| compound | space group | case | functional | remark | E_surf [J m⁻²] |
|---|---|---|---|---|---|
| monoclinic La6BiSe5(0 1 0) | C2/m | 6.5 Å thick | GGA-PBEsol | - | 0.97 |
| rhombohedral KOsF6(11-20) | R-3 | 11.3 Å thick | optPBE-vdW | doubtful: it includes the strain energy of another functional's geometry | 0.22 |